DFT results

Y2ClF in R3m; PET-MAD-S 1.6 (machine-learned potential); bulk modulus 53 GPa
Ni3Ag3Sn2 in P-4m2; SevenNet-l3i5 (machine-learned potential) (remark: doubtful: it relaxed to a cell whose proportions differ from the given one's by over 8%); bulk modulus 121 GPa
ordered Cd0.2Zn0.8S0.8Se0.2 in R3m; PET-MAD-S 1.6 (machine-learned potential); bulk modulus 68 GPa
ordered KLiHf0.5Ti0.5N2 in I-42m; PBEsol; bulk modulus 66 GPa
ordered GaP0.5As0.5 in Pmn21; PBEsol; bulk modulus 77 GPa
Ti3CN2 in P21/m; GFN1-xTB (tight binding); bulk modulus 244 GPa
NiCuAl2 in P4/mmm; PBE; bulk modulus 137 GPa
Cd6S4TeSe in C222; PBE; bulk modulus 48 GPa
TaMoN2 in P3m1; PET-OMAD-S (machine-learned potential); bulk modulus 332 GPa
CsYCdN2 in P-4m2; r²SCAN; bulk modulus 43 GPa
ordered In0.4Al0.6As in C2; MACE-MPA-0 (machine-learned potential); bulk modulus 67 GPa
ordered Mg0.25Zn0.75I2 in P-3m1; PET-MAD-S 1.6+D3(BJ) (machine-learned potential); bulk modulus 20 GPa
ZrVZn in Imma; PET-OMat-S (machine-learned potential); bulk modulus 115 GPa
SnSiGeO6 in P1; PBE; bulk modulus 30 GPa
AgPd3 in Pm-3m; EAM (force field); bulk modulus 172 GPa
In2GaPAs2 in Cm; PBEsol; bulk modulus 63 GPa
AlB3P4 in P-43m; PBEsol; bulk modulus 136 GPa
W2Se3Te in Pmc21; PET-OMat-S+D3(BJ) (machine-learned potential); bulk modulus 52 GPa
MgCd2ZnSO3 in Pm; MACE-MPA-0 (machine-learned potential); bulk modulus 50 GPa
ordered Na0.5Li0.5Ta0.5Nb0.5O3 in R3; PBEsol; bulk modulus 84 GPa
ordered In0.5Ga0.5ScO3 in Cm; MACE-MPA-0 (machine-learned potential); bulk modulus 121 GPa
ordered Cs0.25K0.75Cl in Pm-3m; PET-MAD-S 1.6 (machine-learned potential); bulk modulus 17 GPa
SnSi7GeC7 in R3m; MACE-MPA-0 (machine-learned potential); bulk modulus 156 GPa
ordered Al0.75In0.25N in P-43m; PBE; bulk modulus 173 GPa